Simulation summary

Task: estimate the derived from AMSET without the carriers' screening of phonons (r2SCAN's bands fitted to HSE06's, with spin-orbit coupling), and from the phonons' Boltzmann equation (r2SCAN+rVV10) result for CdAlSbS (R3m).
Answer: peak figure of merit with holes at 300 K for the calculated lattice 0.0157

Q: What does derived from AMSET without the carriers' screening of phonons (r2SCAN's bands fitted to HSE06's, with spin-orbit coupling), and from the phonons' Boltzmann equation (r2SCAN+rVV10) give for HgCd2Te3 (Cc)?
A: The peak figure of merit with holes at 300 K for the calculated lattice is 0.202.

Task: estimate the derived from AMSET without the carriers' screening of phonons (r2SCAN's bands fitted to HSE06's, with spin-orbit coupling), and from the phonons' Boltzmann equation (r2SCAN+rVV10) result for beta-GaSe.
Answer: peak figure of merit with holes at 300 K for the calculated lattice 0.0082

Q: What does derived from AMSET without the carriers' screening of phonons (r2SCAN's bands fitted to HSE06's, with spin-orbit coupling), and from the phonons' Boltzmann equation (r2SCAN+U) give for tetragonal SrCu$_{2}$O$_{2}$ (I4$_{1}$/amd, #141)?
A: The peak figure of merit with holes at 300 K for the calculated lattice is 0.0206.

Task: estimate the derived from AMSET without the carriers' screening of phonons (r2SCAN's bands fitted to HSE06's, with spin-orbit coupling), and from the phonons' Boltzmann equation (r2SCAN+rVV10) result for orthorhombic SrSc$_{2}$S$_{4}$ (Pnma, #62).
Answer: peak figure of merit with holes at 300 K for the calculated lattice 0.0154

Task: estimate the derived from AMSET without the carriers' screening of phonons (r2SCAN's bands fitted to HSE06's, with spin-orbit coupling), and from the phonons' Boltzmann equation (r2SCAN) result for tetragonal ordered HgGe$_{0.5}$Si$_{0.5}$P$_{2}$ (I$\bar{4}$, #82).
Answer: peak figure of merit with holes at 300 K for the calculated lattice 0.131

Task: estimate the derived from AMSET without the carriers' screening of phonons (r2SCAN's bands fitted to HSE06's, with spin-orbit coupling), and from the phonons' Boltzmann equation (r2SCAN+rVV10) result for YCu2ScTe4 (P2/m).
Answer: peak figure of merit with holes at 300 K for the calculated lattice 0.084